HSE06 gives a single As vacancy near where HfO$_{2}$ meets the Ga-terminated (001) face of GaAs (7.6 Å into the GaAs from interface 1, the upper cation-terminated (001) face of GaAs against HfO2, at a site bonded to 4 Ga) (remark: one site in one model; a metastable level; this method missed its lab check; includes rebonding) an ε$_{vert}$(0→-1) − E$_{VBM}$(GaAs) of 1.13 eV, an ionic relaxation energy in charge state -1 after a vertical transition from charge state 0 of 0.60 eV, an ε$_{vert}$(-1→0) − E$_{VBM}$(GaAs) of 0.04 eV, an ionic relaxation energy in charge state 0 after a vertical transition from charge state -1 of 0.49 eV and a ΔQ between the relaxed geometries of charge states 0 and -1 of 11.0 amu^½ Å.

HSE06 predicts that near-interface V_N, SiO$_{2}$ on the polar faces of Al$_{0.25}$Ga$_{0.75}$N (3.9 Å into the Al0.25Ga0.75N from interface 1, the metal face, (0001), of Al0.25Ga0.75N against SiO2, at a site bonded to 2 Al + 2 Ga) (remark: one site in one model) has a total spin magnetization in charge state +1 of 0.00 μB and a shortest Ga-Ga distance across the vacancy in charge state +1 of 3.05 Å.

optB88-vdW//rev-vdW-DF2 predicts that HfCp(NH)Cl2 adsorbed on Hf/N-terminated HfN(100) (remark: the same calculation in rev-vdW-DF2 missed its lab check) has a ΔE$_{form}$, energy zero set by solid Hf and CH$_{4}$, HCl, NH$_{3}$ and H$_{2}$ gases of -2.58 eV.

HSE06 predicts that a germanium-for-silicon substitution paired with an oxygen self-interstitial ($\mathrm{Ge_{Si}}$–$\mathrm{O_{i}}$) in alpha-quartz SiO$_{2}$ (space group P3$_{2}$21, trigonal) (in its lowest form at each charge) (remark: not checked against measurements) has a change in defect formation energy at -1.5% volumetric strain under hydrostatic deformation, charge state 0 of 54 meV, a change in defect formation energy at +1.5% volumetric strain under hydrostatic deformation, charge state 0 of -47 meV, a strain-induced shift in formation energy under -2% in-plane biaxial strain on (001), charge state q = 0 of 85 meV, a strain-induced shift in formation energy under +2% in-plane biaxial strain on (001), charge state q = 0 of -60 meV, a strain-induced shift in formation energy for the lowest-energy defect orientation, uniaxial stress along [100], -1% strain, q = 0 of 13 meV and a strain-induced shift in formation energy for the lowest-energy defect orientation, uniaxial stress along [100], +1% strain, q = 0 of -25 meV.

rev-vdW-DF2 gives an InTe monolayer with the GaSe structure on polar monolayer Ga$_{2}$Se$_{3}$ with the α-In$_{2}$Se$_{3}$ structure (√3×√3 on 2×2 cells, rotated by 30°, the polar layer strained to fit, as the polar layer's dipole switches from away from GaSe-type InTe to toward it) (remark: not checked against measurements) a variation of the out-of-plane electrostatic potential step Δφ (upper vacuum minus lower vacuum) of 2.101 V and a change in the mean electrostatic potential at GaSe-type InTe's atoms relative to the polar layer's of 0.980 V.

r2SCAN gives a host oxygen atom close to the amorphous Al$_{2}$O$_{3}$/ZnO(11$\bar{2}$0) interface (5.3 Å into the amorphous Al2O3 from interface 2, total charge +1, reaction: among the atoms of O-H, a step that breaks O-Al, Al-O, Al-O, Al-O and O-H and forms O-H, Al-O, Al-O, Al-O, Al-O and Al-O) (remark: one path at one site in one model; a more direct path may be much lower; HSE06 and r2SCAN have different tops; not checked against measurements) an E$_{a}$ (forward) of 2.74 eV and an activation energy of the reverse reaction of 1.38 eV.

harmonic transition-state theory on optB88-vdW//rev-vdW-DF2 gives the reaction AlHF* → AlF* + H* on Al-terminated Ni2Al3(10-11) (remark: the same calculation in rev-vdW-DF2 missed its lab check on barriers) a decadic logarithm of the forward rate coefficient in s⁻¹ at 200 °C of 9.1, a decadic logarithm of the forward rate coefficient in s⁻¹ at 300 °C of 9.8, a decadic logarithm of the forward rate coefficient in s⁻¹ at 400 °C of 10.3 and a log10 of the site-normalized backward rate constant in s⁻¹ at unit coverages, 300 °C of 7.8.

HSE06 predicts that a tin-for-arsenic substitution ($\mathrm{Sn_{As}}$) in GaAs (charge 0, spin 1/2, about C1 symmetry, nucleus: As with 4 Ga at 2.45 to 2.47 Å, 4.05 Å from the atom with the most spin) (remark: probably depends on the cell's size; sensitive to the k-mesh) has a quadrupole coupling constant e²qQ/h of ⁷⁵As of 18.1 MHz, a nuclear quadrupole coupling asymmetry η of 0.54, an integrated spin magnetization in the atom's Voronoi volume of 0.054 electrons, a net s-electron spin within the atom's projector augmented-wave sphere of 0.001 electrons, a local p-channel spin population (PAW-sphere projection) of 0.031 electrons and a N$_{d}$↑ − N$_{d}$↓ in the atom's PAW sphere of 0.001 electrons.

PBEsol on r²SCAN geometries gives C on N's site (in the electrode's outer plane; nearest its centre are C at 0.0 Å, Ti at 2.1 Å and Ti at 2.1 Å) in a stack of m-ZrO$_{2}$(010) with TiN(001) top and bottom electrodes and 5.5 additional O atoms per nm² (remark: atoms' shifts narrowly missed their lab check; one small model of the interface) a defect-induced ΔE$_{B}$(Ti 2p) (initial state, one atom 2.1 Å from the defect center, 3rd highest of 3 distinct values there) of -0.35 eV, an initial-state Ti 2p shift from the defect for the 2nd highest-valued of 3 atom sorts at 2.1 Å from the defect's centre, averaged over 2 atoms of -0.24 eV, an initial-state Ti 2p core-level shift (CLS) in binding energy due to the defect for a single atom at 2.1 Å from its centre (highest in value of 3 inequivalent sites there) of -0.12 eV, a defect-induced Ti 2p BE shift in the initial-state approximation (one atom, 2.2 Å from the defect center) of -0.19 eV, a defect-induced ΔE$_{B}$(O 1s) (initial state, one atom 2.8 Å from the defect center, lower of 2 distinct values there) of -0.11 eV and a defect-induced O 1s core-level binding energy shift (initial-state approximation, single atom at 2.8 Å from the defect centre, higher-valued of 2 groups there) of -0.05 eV.

RPBE//rev-vdW-DF2 gives the reaction HCOOH* → COOH* + H* on Ru(0001) precovered with 2.9 tmm per nm² (1.02 nm² cell, tmm: trimethylenemethane) (remark: the barrier may be far too high, as the top wasn't joined to the reactant; no saddle, as the path falls straight to the products; the reactant is unbound in this method, so this means little) a proposed-path barrier height above the adsorbed initial state of 0.36 eV.

PBEsol on r²SCAN+rVV10 geometries gives ferroelectric orthorhombic (Pca2_1) Hf$_{0.5}$Zr$_{0.5}$O$_{2}$(111) sandwiched between short-circuited Pt(111) electrodes (6 cation planes thick, ordered alloy, fcc Pt strained to fit the film, abrupt single-domain model, polarization counted from cubic fluorite, with 1/2 O added for each outermost cation at its top interface, at the top electrode) (remark: the same calculation in r2SCAN+rVV10 missed its lab check; an electrode reconstructed; includes any change in the interface's bonding) an electron barrier change ΔΦ$_{n}$ upon polarization switching (away from the electrode minus toward it) of -0.36 eV.

HSE06 on r²SCAN geometries predicts that a Ga atom (bonded to 5 O at 1.88 to 2.05 Å) in In-Ga-O in the amorphous phase (In:Ga at. ratio 2:1) (defect-free, quenched sample 7) (remark: such values missed their lab check; a learned potential made the glass) has a ⁷¹Ga quadrupolar coupling constant C_Q of -14.0 MHz.

HSE06 predicts that a carbon-for-nitrogen substitution paired with a carbon-for-nitrogen substitution ($\mathrm{C_{N}}$–$\mathrm{C_{N}}$) in sinoite (Si$_{2}$N$_{2}$O) (in its lowest form at each charge) (remark: the supercell may bias an open shell's anisotropy; not checked against measurements) has a change in defect formation energy at -1.5% volumetric strain under hydrostatic deformation, charge state 0 of 121 meV, a change in defect formation energy at +1.5% volumetric strain under hydrostatic deformation, charge state 0 of -136 meV, a strain-induced shift in formation energy under -2% in-plane biaxial strain on (001), charge state q = 0 of 126 meV, a strain-induced shift in formation energy under +2% in-plane biaxial strain on (001), charge state q = 0 of -246 meV, a ΔE^f (q = 0, σ ∥ [100], ε = -1%) of 10 meV and a ΔE^f (q = 0, σ ∥ [100], ε = +1%) of -18 meV.

CCSD(T)//ωB97X-D3(BJ) predicts that the gas-phase ion-pair formation e⁻ + Mg(EtCp)(OH) → Mg(EtCp)⁺ + OH⁻ + e⁻ (remark: not checked against measurements) has a thermochemical onset at 0 K of 9.36 eV.

PBEsol on r²SCAN geometries gives one impact of a neutral 25 eV Ar atom on Si(111)–OH (incident along the normal, aimed at a point 0.1 Å from the highest Si atom, on a line that passes 0.70 Å from H 2.1 Å above the top and 0.18 Å from O 1.7 Å above the top, slab at 0 K) (remark: not checked against measurements; a longer run might end differently; one trajectory, not a mean) an E(relaxed slab) + E(departed species at rest) − E(initial slab) − E(free projectile) of 4.35 eV.

ωB97M-V//r²SCAN+rVV10 gives the etch step COF2(g) → COF (on 1 P) + F (on 1 In) (COF2 breaking its C-F bond) on clean InP(110) (1.47 nm² cell) (remark: not checked against measurements; the adsorbed state is a chemically bound adduct; the path starts from an adduct) an adsorption energy of the unreacted molecule (negative = exothermic) of -0.56 eV.

HSE06 predicts that O_i point defect near the interface of a-HfO$_{2}$ on a-In$_{3}$GaZn$_{2}$O$_{8}$ (5.4 Å into the amorphous In3GaZn2O8 from interface 2, bonded to 2 O at charge +2, bonded to 2 In + 1 Zn at charge -2) (remark: one site in one model) has a total spin magnetization in charge state 0 of 0.00 μB, a shortest interatomic distance from the O atom to a bonded neighbor, O, charge state 0 of 1.488 Å and an IAO charge of the O atom, charge state 0 of -0.47 e.

PBEsol on HSE06 geometries gives a copper-for-gallium substitution ($\mathrm{Cu_{Ga}}$) in GaP (charge -1, spin 1/2, about C1 symmetry, nucleus: P with 1 Cu at 2.29 Å and 3 Ga at 2.32 to 2.35 Å, 2.29 Å from the atom with the most spin) (remark: the isotropic part lacks core polarization; in a test radical the isotropic part was over 25% off the all-electron value) an isotropic hfcc a(³¹P) of 30.7 MHz and a dipolar ³¹P hyperfine coupling T (A∥ = A$_{iso}$ + 2T) of 18.7 MHz.

HSE06 gives polar Pca21 HfO$_{2}$ containing 6.25 La atoms per 100 cation sites and 1.56 compensating vacancies per 100 O sites (dopants successively filling adjacent cation sheets normal to [001]) (stress-free, Hf30La2O63 cell) (remark: not checked against measurements) a calculated band gap (counting any defect levels) of 4.80 eV.

DD-PBE0 on HSE06 geometries predicts that a rhodium interstitial ($\mathrm{Rh_{i}}$) in 4H-SiC (4H polytype, charge +2, spin 1/2, about Cs symmetry, nucleus: Si with 4 C at 1.87 to 1.90 Å, 4.02 Å from the atom with the most spin, mean of 2 alike) has an integrated spin magnetization in the atom's Voronoi volume of 0.007 electrons.

r2SCAN predicts that P on Si's site near Si on Ni's site in NiSi$_{2}$ (space group Fm$\bar{3}$m, cubic) (remark: the real crystal may never be dilute in its defects) has a ΔV$_{rel}$, 192-site supercell of 11.9 Å3, a distance from the point-defect atom to the closest nickel atom of 2.31 Å and a QTAIM charge of the P defect atom of -0.51 e.

PBEsol + non-self-consistent spin-orbit coupling on rescaled r²SCAN geometries predicts that a freestanding nanowire (growth direction [0001], diameter 1.02 nm) of Ta$_{2}$N (space group P$\bar{3}$m1, trigonal) (30 atoms per repeat, as Ta20N10) (remark: functionals differ widely on its moments; run without spin, though it may be magnetic) has a Fermi-level DOS per atom of 0.965 states/(eV atom).

r²SCAN+rVV10 gives a vanadium-for-germanium substitution in alpha-GeSe a Q$_{Bader}$(V), q = 0 of 1.19 e and a Q$_{Bader}$(V), q = -2 of 1.10 e.

rev-vdW-DF2 gives CHCHCHCCH adsorbed on the Co/Si termination of CoSi$_{2}$(110) a net Bader charge of the adsorbate of -2.31 e, a work function change upon adsorption at one adsorbate per 1.21 nm² of -0.57 eV and a highest unscaled harmonic adsorbate frequency ω$_{max}$ of 3029 1/cm.

binary-encounter-Bethe (BEB) theory on G0W0 levels//ωB97X-D3(BJ) gives gaseous GeH(CF3) (name: hydrido(trifluoromethyl)germanium) (remark: not checked against measurements) an electron-impact total ionization cross section (TICS) at 12 eV of 0.291 Å², an electron-impact total ionization cross section (TICS) at 15 eV of 0.939 Å², an electron-impact total ionization cross section (TICS) at 20 eV of 2.39 Å², an electron-impact total ionization cross section (TICS) at 30 eV of 5.12 Å², an electron-impact total ionization cross section (TICS) at 50 eV of 7.68 Å² and an electron-impact total ionization cross section (TICS) at 70 eV of 8.55 Å².

r²SCAN+rVV10 predicts that the reaction O-In(acac)2* + H2O → O-In(OH)(acac)* + Hacac (co-reactant's ligand exchange; following O-H* + In(acac)3 → O-In(acac)2* + Hacac; the grafted In is bonded to one O and two OH of the surface) on hydroxylated β-Ga2O3(010), with 5.8 terminal OH and 5.8 bridging OH per nm² (1.37 nm² cell) (remark: the reference surface relaxed to a lower form) has a bond distance of the new In-O bond in the product state of 2.25 Å and a bond distance of the new H-O bond in the product state of 1.00 Å.

r2SCAN gives Al on Mg's site next to a vacancy of O in MgO (space group Fm-3m) (charge +1) (remark: such values missed their lab check) an initial-state O 1s core-level binding-energy shift relative to the perfect crystal, averaged over 4 atoms 2.2 Å from the defect center of 0.82 eV, an initial-state O 1s core-level binding energy shift relative to the pristine crystal for an atom 3.0 Å from the defect center of 0.83 eV, an initial-state O 1s core-level binding-energy shift relative to the perfect crystal, averaged over 3 atoms 3.1 Å from the defect center of 0.36 eV, an initial-state O 1s core-level binding energy shift relative to the pristine crystal for an atom 3.2 Å from the defect center of 0.36 eV and an initial-state O 1s core-level binding energy shift relative to the pristine crystal for an atom 3.8 Å from the defect center of 0.36 eV.

DD-PBE0 on HSE06 geometries gives a chromium-for-titanium substitution ($\mathrm{Cr_{Ti}}$) in anatase TiO$_{2}$ (space group I4$_{1}$/amd, tetragonal) (charge +1, spin 1/2, about Cs symmetry, nucleus: O with 2 Ti at 1.88 to 1.92 Å and 1 Cr at 2.07 Å, 2.07 Å from the atom with the most spin) an isotropic hyperfine parameter a for ¹⁷O of -0.84 MHz, a ¹⁷O anisotropic hfi parameter (A∥ − a)/2 of -4.68 MHz, an oxygen-17 quadrupole coupling constant (QCC) of 2.08 MHz and an integrated spin magnetization in the atom's Voronoi volume of 0.017 electrons.

HSE06 ΔSCF on r²SCAN+rVV10 geometries gives an F atom (in F2N; bonded to N; F-N 1.44 Å) of reacted NF3 (split into F2N (on N) and F (on Hf)) on amino-functionalized (001) facet of monoclinic-phase HfO$_{2}$, carrying 3.8 NH$_{2}$ bridges and 3.8 OH bridges per nm² (coverage 0.95 per nm²) (remark: not checked against measurements; the surface is metastable, as it has a lower form; other products may be lower; less sure, as electrons probably drifted into a level that the hole pulls down) a ΔBE(F 1s) vs. F bonded to N in NF$_{3}$(g) of -3.51 eV.

harmonic transition-state theory on rev-vdW-DF2 predicts that the reaction Ni(CH2CHCH2)(Cp)* → Ni(cyclo[CCHCHCHCH])(CH2CHCH2)* + H* on Ni-terminated δ-Ni2Si(100) (axes b < a < c) precovered with 2.9 N(CH3)2 per nm² (1.05 nm² cell) (remark: this method missed its lab check on clean surfaces' barriers; the layer rearranges into a higher form than its reference, and a lower one may exist; may be too fast, as any rise to the separated fragments isn't counted) has a log10 γ (reaction probability per gas-phase collision with the surface, no blocking by the layer, 300 °C) of -0.9.

HSE06 on r²SCAN geometries gives an O atom (bonded to 1 In, 1 Ga and 2 Zn; 3.59 Å from the defect) at an O vacancy (charge 0; the missing O was bonded to 2 Ga and 2 Zn; nearest metals Zn at 1.5 Å, Ga at 1.5 Å, Zn at 2.3 Å, Ga at 2.3 Å and Ga at 3.5 Å) in In-Ga-Zn oxide (amorphous, 1:3:2 metal atomic ratio) (remark: such values missed their lab check; a learned potential made the glass) an oxygen-17 quadrupolar coupling C_Q of 4.12 MHz.

r2SCAN gives H_i defect in amorphous In-W-Zn oxide, cation ratio In:W:Zn = 3:1:2 (charge -1, with H bonded to Zn at 1.65 Å, In at 1.89 Å, and 2.65 Å from the nearest O) (remark: a learned potential made the glass; this method's wavenumbers just missed their lab check) a highest hydrogen mode frequency, harmonic of 1532 1/cm and a q$_{Bader}$(H) of -0.40 e.